DFT results

Q: What does r2SCAN give for B19 CdMg?
A: The density is 5.44 g/cm³, the energy above competing phases is -19 meV/atom, the cohesive energy is 1.50 eV/atom and the states at Fermi level is 0.27 per eV per atom.

Q: What does r2SCAN give for CuS$_4$TaTc$_2$ in P-1?
A: The density is 6.89 g/cm³, the energy above competing phases is 15 meV/atom and the cohesive energy is 5.32 eV/atom.

Task: estimate the r2SCAN result for Zr2ON2 in Ibca.
Answer: density 5.77 g/cm³, energy above competing phases 11 meV/atom and cohesive energy 7.15 eV/atom

Q: What does r2SCAN give for zinc-blende beryllium selenide?
A: The density is 4.25 g/cm³, the energy above competing phases is -939 meV/atom and the cohesive energy is 4.10 eV/atom.
When it is measured, the density is 4.315 g/cm³ (sphalerite) and the cohesive energy is 725 kJ/mol, or 3.76 eV per atom (heats of formation).

Task: estimate the r2SCAN+rVV10 result for F$_6$Rb$_2$Te in Fm-3m.
Answer: density 4.12 g/cm³, energy above competing phases 89 meV/atom and cohesive energy 3.65 eV/atom

Q: What does r2SCAN give for Sr3MgAl8 in P4/mmm?
A: The density is 2.86 g/cm³, the energy above competing phases is 33 meV/atom, the cohesive energy is 3.22 eV/atom and the states at Fermi level is 0.37 per eV per atom.

Task: estimate the r2SCAN result for Ba$_3$O$_9$Te$_2$ in P6$_3$/mmc.
Answer: density 5.90 g/cm³, energy above competing phases 54 meV/atom and cohesive energy 4.69 eV/atom

Task: estimate the r2SCAN+rVV10 result for Ag$_3$Te$_2$Tl in C2/m.
Answer: density 8.24 g/cm³, energy above competing phases 3 meV/atom and cohesive energy 2.97 eV/atom

Task: estimate the r2SCAN result for ZrPtAu in Cmcm.
Answer: density 14.82 g/cm³, energy above competing phases -50 meV/atom, cohesive energy 5.91 eV/atom and states at Fermi level 0.33 per eV per atom

Task: estimate the r2SCAN result for Ra2PdAu in P21/m.
Answer: density 9.05 g/cm³, energy above competing phases 0 meV/atom, cohesive energy 3.20 eV/atom and states at Fermi level 0.54 per eV per atom

Task: estimate the r2SCAN result for Sr$_2$N (strontium subnitride) in R-3m (no spin).
Answer: density 3.52 g/cm³, cohesive energy 3.47 eV/atom and states at Fermi level 0.291 per eV per atom
As measured, Sr2N (R-3m) has a density of 3.547 g/cm³ (X-ray).

Q: What does r2SCAN give for Dy3Ni6Ga2 in Im-3m?
A: The density is 9.50 g/cm³, the energy above competing phases is -17 meV/atom and the states at Fermi level is 0.65 per eV per atom.

Q: What does r2SCAN give for DyMgPd in P-62m?
A: The density is 7.59 g/cm³, the energy above competing phases is -14 meV/atom and the states at Fermi level is 0.80 per eV per atom.

Q: What does r2SCAN give for MgTi3C2 in P63/mmc?
A: The density is 3.87 g/cm³, the energy above competing phases is 34 meV/atom, the cohesive energy is 5.88 eV/atom and the states at Fermi level is 0.40 per eV per atom.

Task: estimate the r2SCAN result for Nb4PtSiSb2 in I4/mcm.
Answer: density 9.79 g/cm³, energy above competing phases 147 meV/atom, cohesive energy 5.58 eV/atom and states at Fermi level 0.54 per eV per atom

Task: estimate the r2SCAN result for La3Mg3Ni2Ag in P-62m.
Answer: density 5.63 g/cm³, energy above competing phases 9 meV/atom, cohesive energy 3.47 eV/atom and states at Fermi level 0.74 per eV per atom

Q: What does r2SCAN give for B$_6$BaNi$_{12}$ in R-3m?
A: The density is 7.62 g/cm³, the energy above competing phases is -30 meV/atom, the cohesive energy is 5.32 eV/atom and the states at Fermi level is 0.47 per eV per atom.

Task: estimate the r2SCAN+U result for BiMn$_2$O$_6$ in C2/m.
Answer: density 6.57 g/cm³, energy above competing phases 65 meV/atom and states at Fermi level 0.12 per eV per atom

Q: What does r2SCAN+rVV10 give for CeC in Fm-3m?
A: The density is 7.28 g/cm³, the energy above competing phases is 119 meV/atom, the cohesive energy is 6.23 eV/atom and the states at Fermi level is 0.58 per eV per atom.
Measurements on CeC (phase not stated) find a density of 7.483 g/cm³ (X-ray).

Q: What does r2SCAN give for SrZnO$_2$ (strontium zinc oxide) in Pnma?
A: The density is 5.58 g/cm³, the energy above competing phases is -13 meV/atom and the cohesive energy is 4.54 eV/atom.

Q: What does r2SCAN+rVV10 give for Ba(OH)$_2$ (barium hydroxide) in Cm?
A: The density is 4.23 g/cm³ and the cohesive energy is 4.43 eV/atom.
Measurements on Ba(OH)2 (phase not stated) find a density of 4.5 g/cm³ (298 K).

Q: What does PBE give for LiScBi in P63/mmc?
A: The density is 6.74 g/cm³, the energy above competing phases is 31 meV/atom, the cohesive energy is 3.31 eV/atom and the states at Fermi level is 0.50 per eV per atom.

Q: What does LDA give for cuprostibite (dicopper antimonide)?
A: The density is 9.02 g/cm³ and the states at Fermi level is 0.27 per eV per atom.
In the lab, it shows a density of 8.42 g/cm³ (cuprostibite, calculated from cell, natural mineral, X-ray).

Task: estimate the r2SCAN+rVV10 result for Bi$_2$ZnTiO$_6$ (bismuth zinc titanate) in I4mm.
Answer: density 7.96 g/cm³, energy above competing phases 49 meV/atom and cohesive energy 4.88 eV/atom

Task: estimate the r2SCAN+rVV10 result for ClFMn in R-3m.
Answer: density 3.58 g/cm³, energy above competing phases 24 meV/atom and cohesive energy 4.15 eV/atom

Q: What does r2SCAN+rVV10 give for Mo4ZnB4 in P-4m2?
A: The density is 8.52 g/cm³, the energy above competing phases is 25 meV/atom, the cohesive energy is 6.11 eV/atom and the states at Fermi level is 0.30 per eV per atom.

Task: estimate the PBEsol result for B$_4$Ir$_4$La in P4$_2$/n.
Answer: density 13.62 g/cm³ and states at Fermi level 0.26 per eV per atom

Q: What does r2SCAN+D4 give for PtTe$_5$ in C2/m?
A: The density is 7.97 g/cm³ and the states at Fermi level is 0.304 per eV per atom.

Q: What does r2SCAN+rVV10 give for AsBiSnTe in F-43m?
A: The density is 7.65 g/cm³, the cohesive energy is 3.03 eV/atom and the states at Fermi level is 0.031 per eV per atom.

Q: What does PBE give for CaCo$_2$Si$_2$ in I4/mmm?
A: The density is 4.73 g/cm³, the energy above competing phases is -40 meV/atom, the cohesive energy is 4.83 eV/atom and the states at Fermi level is 0.40 per eV per atom.

Q: What does r2SCAN give for GePaPt$_3$ in P4/nmm?
A: The density is 15.93 g/cm³, the energy above competing phases is 83 meV/atom, the cohesive energy is 6.28 eV/atom and the states at Fermi level is 0.73 per eV per atom.

Q: What does r2SCAN+rVV10 give for Al$_2$MgTe$_4$ in R-3m?
A: The density is 4.53 g/cm³, the energy above competing phases is 31 meV/atom and the cohesive energy is 3.42 eV/atom.